Calculated properties

rev-vdW-DF2 predicts that the reaction Cu(cyclo[CH2CH2CHCHCH2CHCHCH])(hfac)* → Cu(hfac)* + cyclo[CH2CH2CHCHCH2CHCHCH]* on Al-terminated θ-CuAl2(001) (hfac: hexafluoroacetylacetonate) (remark: the saddle has no imaginary mode on a rigid slab; further bonds break past the saddle) has a Cu-C bond length in the transition state (breaking bond) of 3.55 angstrom, a net atomic Bader charges summed over the adsorbate in the transition state of -3.79 e and a change in forward activation energy on including zero-point energy of -0.03 eV.